First-principles data

Formula, Space group, System, Functional, Result
TaNbMo2Al12, Pmmm, ε_biax = -3% in the (001) plane, r²SCAN, D(E) averaged from about 0.4 eV below to about 0.4 eV above E_F 0.371 states/eV per atom; strain energy 32.06 meV per atom; average of the two in-plane principal stresses (tension taken as positive) -11.68 GPa
WTi2VO8, C2/m, -, PW91, D(E) averaged from about 0.4 eV below to about 0.4 eV above E_F 0.500 states/eV per atom; electron spin polarization in an energy window around E_F 44.88 %; maximum site-projected spin moment 1.748 μB